First-principles data

formula, symmetry, case, theory, remark, result
FeCo, Pm-3m, "(110) surface, film thickness 5.9 Å", DFT-PBEsol, -, density of states within about 0.2 eV of the Fermi energy 0.733 states/eV per atom; spin polarization near the Fermi level -61.72 %; largest local magnetic moment (spin contribution) 2.834 Bohr magnetons
C40 VSi2, -, "(0001) surface, film thickness 4.2 Å", DFT-PBEsol, -, density of states within about 0.2 eV of the Fermi energy 0.799 states/eV per atom
WC-type CrC, P-6m2, "(11-20) surface, 5.3 Å film", PW91, doubtful, density of states within about 0.2 eV of the Fermi energy 0.730 states/eV per atom
TaTiGe2Si2, C2, "(100) surface, film thickness 8.5 Å", DFT-PBE, -, density of states within about 0.2 eV of the Fermi energy 0.617 states/eV per atom
Bi3Se4, R-3m, -, rVV10, -, density of states within about 0.2 eV of the Fermi energy 0.391 states/eV per atom
L10 CuNi, -, "(110) surface, film thickness 14.2 Å", DFT (LDA), doubtful, density of states within about 0.2 eV of the Fermi energy 1.345 states/eV per atom
MoTi, -, "thin (001)-oriented layer, ~10 Å thick ({211} of the parent cubic lattice), outermost Ti replaced by Hf", DFT-PBE, -, density of states within about 0.2 eV of the Fermi energy 1.180 states/eV per atom
Bi2AlIn, R-3m, "(11-20) surface, film thickness 6.4 Å", DFT (LDA), -, density of states within about 0.2 eV of the Fermi energy 0.768 states/eV per atom
Co2YB2, I4/mmm, "(101) surface, film thickness 13.3 Å", DFT-PBE, -, density of states within about 0.2 eV of the Fermi energy 0.469 states/eV per atom
Ta2HfC3, -, "thin (001)-oriented layer, ~10 Å thick ({110} of the parent cubic lattice), outermost Ta replaced by W", DFT-PBEsol, -, density of states within about 0.2 eV of the Fermi energy 0.336 states/eV per atom
NbTaC, P3m1, "(11-20) surface, film thickness 4.7 Å", DFT-PBE, -, density of states within about 0.2 eV of the Fermi energy 0.834 states/eV per atom
NiPdCo, P3m1, "(11-20) surface, film thickness 5.3 Å", DFT-PBE, -, density of states within about 0.2 eV of the Fermi energy 1.251 states/eV per atom; spin polarization near the Fermi level -77.78 %; largest local magnetic moment (spin contribution) 2.004 Bohr magnetons
Ni4GeSi, -, "thin (010)-oriented layer, ~10 Å thick, indexed on the ordered crystal's axes, outermost Ge replaced by Sn", DFT-r2SCAN, -, density of states within about 0.2 eV of the Fermi energy 0.573 states/eV per atom
D019 WCo3, P63/mmc, "(0001) surface, 8.2 Å film", DFT-r2SCAN, -, density of states within about 0.2 eV of the Fermi energy 0.850 states/eV per atom; spin polarization near the Fermi level -17.43 %; largest local magnetic moment (spin contribution) 1.145 Bohr magnetons
NiCo2SiGe, P3m1, -, rSCAN, -, density of states within about 0.2 eV of the Fermi energy 0.731 states/eV per atom
PdPtSi2, P21/m, "(010) surface, film thickness 3.6 Å", DFT (LDA), -, density of states within about 0.2 eV of the Fermi energy 0.645 states/eV per atom
PtCoSi2, Pmn21, "(100) surface, film thickness 8.6 Å", PW91, -, density of states within about 0.2 eV of the Fermi energy 0.508 states/eV per atom
AgTi2, I4/mmm, "(001) surface, film thickness 11.9 Å", r2SCAN+rVV10, -, density of states within about 0.2 eV of the Fermi energy 1.469 states/eV per atom
NbTaC2, P-6m2, "(11-20) surface, film thickness 4.5 Å", RPBE, -, density of states within about 0.2 eV of the Fermi energy 0.618 states/eV per atom
SnC, P3m1, -, DFT (LDA), -, density of states within about 0.2 eV of the Fermi energy 0.091 states/eV per atom
Ba2TiNbS6, P-3m1, "(10-10) surface, 11.7 Å film", WC, -, density of states within about 0.2 eV of the Fermi energy 0.106 states/eV per atom
C40 TaSi2, -, "(0001) surface, film thickness 8.8 Å", DFT-r2SCAN, -, density of states within about 0.2 eV of the Fermi energy 0.699 states/eV per atom
HfTiCN, R-3m, "(11-20) surface, film thickness 6.3 Å", DFT-PBEsol, -, density of states within about 0.2 eV of the Fermi energy 0.460 states/eV per atom
L12 Ni3Ti, Pm-3m, "(111) surface, film thickness 4.1 Å", r2SCAN+rVV10, -, density of states within about 0.2 eV of the Fermi energy 1.166 states/eV per atom
Ir2P, Fm-3m, "(111) surface, 16.1 Å film", DFT-PBEsol, doubtful, density of states within about 0.2 eV of the Fermi energy 0.357 states/eV per atom
BaSi, -, "thin (001)-oriented layer, around 10 angstroms thick, outermost barium swapped out for strontium", DFT-PBEsol, -, density of states within about 0.2 eV of the Fermi energy 0.643 states/eV per atom
PtNi, R-3m, "(11-20) surface, film thickness 8.0 Å", DFT-PBEsol, -, density of states within about 0.2 eV of the Fermi energy 1.685 states/eV per atom; spin polarization near the Fermi level -57.66 %; largest local magnetic moment (spin contribution) 0.896 Bohr magnetons
Ni3Co, I4/mmm, "(100) surface, film thickness 5.2 Å", DFT-PBEsol, -, density of states within about 0.2 eV of the Fermi energy 1.514 states/eV per atom; spin polarization near the Fermi level -76.07 %; largest local magnetic moment (spin contribution) 1.912 Bohr magnetons
Zr2Au, I4/mmm, -, DFT-PBE, -, density of states within about 0.2 eV of the Fermi energy 0.524 states/eV per atom; average vF 4.476 10⁵ m/s
Ge2SiC, R3m, "(11-20) surface, film thickness 5.3 Å", PBE+D3(BJ), doubtful, density of states within about 0.2 eV of the Fermi energy 0.143 states/eV per atom
Al3Ag2Ni, P4/mmm, -, DFT-r2SCAN, -, density of states within about 0.2 eV of the Fermi energy 0.235 states/eV per atom
W, -, "(110) surface, film thickness 15.6 Å", DFT-PBEsol, -, density of states within about 0.2 eV of the Fermi energy 0.609 states/eV per atom